Calculated properties

When a substrate-free HfO2 film 6 cation layers thick, cut parallel to the (111) plane of the monoclinic P21/c crystal (bare, 1 Si replacing Hf per 49 Å² cell, dopants in the second cation layer of the film) is calculated with r2SCAN+rVV10 (remark: not checked against measurements; the k-mesh can miss a band edge), the ionization energy of the surface near the dopants is 6.93 eV, the ionisation potential of the surface furthest from the dopants is 6.96 eV, the electron affinity (E_vac − EC), near-dopant face is 2.55 eV, the E_vac − E_CBM at the far surface is 2.57 eV and the theoretical bandgap energy (counting any surface states) is 4.4 eV.
When WSe2 (5 layers, AbA CaC AbA CaC AcA) (sites labeled bottom to top, uppercase for anions and lowercase for cations) is calculated with optB86b-vdW (remark: not checked against measurements; sensitive to the choice of valence shells), the Eb per interface is 24.98 meV Å⁻².